DFT results

1. C on O's site with added F near the interface of amorphous SiO₂ on amorphous InGaZnO₄ (model 2), 3.7 Å into the a-InGaZnO₄ from interface 1: TASK (remark: one site in one model; a metastable level in HSE06; the glass itself may hold the carrier; includes a wider rearrangement of the stack; an unsure charge correction; the same calculation in HSE06 missed its lab check) trap energy ET − EV for the +4/+3 transition, with respect to the a-InGaZnO₄ valence band 0.12 eV
2. interstitial O near the interface of amorphous HfO2 on amorphous InGaZnO4, 3.8 Å into the amorphous HfO2 from interface 1, bonded to 3 Hf at charge +2, bonded to 1 Ga + 2 Hf + 1 In at charge -2: hybrid DFT (HSE06) (remark: one site in one model; a metastable level; the defect moves or rebonds away from this site; not converged with the cell's size; this method missed its lab check) trap energy ET − EV for the +2/+1 transition, with respect to the a-InGaZnO₄ valence band 2.07 eV, (+2/+1) charge transition level below the CBM of amorphous InGaZnO₄ 0.56 eV, trap energy ET − EV for the +2/+1 transition, with respect to the a-HfO₂ valence band 1.75 eV, (+2/+1) charge transition level below the CBM of amorphous HfO₂ 3.80 eV
3. Se-decorated O vacancy near the interface of amorphous Al₂O₃ on amorphous InGaZnO₄, 0.2 Å into the a-InGaZnO₄ from interface 1: DFT (r2SCAN) (remark: one site in one model; the glass itself may hold the carrier; its depth differs with its charge; the same calculation in HSE06 missed its lab check) trap energy ET − EV for the +2/0 transition, with respect to the a-InGaZnO₄ valence band 1.45 eV